Task: estimate the DD-r2SCANH result for Zn₂Rb₂OSe₂ in C2/m (-2% uniaxial strain parallel to [100]).
Answer: calculated band gap 4.01 eV

Task: estimate the LDA result for VCr in C2/c.
Answer: calculated band gap 0.00 eV